Q: What does golden rule with model ε(q) on k·p from HSE with spin-orbit coupling, exact exchange interpolated by composition give for AlIn3Sb4 (ε = −1%)?
A: The log₁₀ C_eeh (direct) is -28.74 cm⁶/s and the base-10 logarithm of the direct hole Auger coefficient is -28.53 cm⁶/s.

Q: What does golden rule with model ε(q) on k·p from HSE with spin-orbit coupling, exact exchange interpolated by composition give for Ga4AsSb3 at +1.8% strain?
A: The log₁₀ C_eeh (direct) is -28.08 cm⁶/s and the base-10 logarithm of the direct hole Auger coefficient is -27.35 cm⁶/s.

Q: What does VASP (mBJ) give for In2PSb (ε = +0.6%)?
A: The log₁₀ C_eeh (direct) is -27.31 cm⁶/s, the base-10 logarithm of the direct hole Auger coefficient is -27.05 cm⁶/s and the valley offset ΔE from Γ to the lower of X and L is 0.529 eV.

Q: What does VASP (mBJ) give for In4AsP2Sb (ε = −2%)?
A: The log₁₀ C_eeh (direct) is -28.96 cm⁶/s, the base-10 logarithm of the direct hole Auger coefficient is -28.17 cm⁶/s and the valley offset ΔE from Γ to the lower of X and L is 0.686 eV.

Task: estimate the golden rule with model ε(q) on k·p from HSE with spin-orbit coupling, exact exchange interpolated by composition result for GaInAs2 (ε = +2%).
Answer: log₁₀ C_eeh (direct) -28.03 cm⁶/s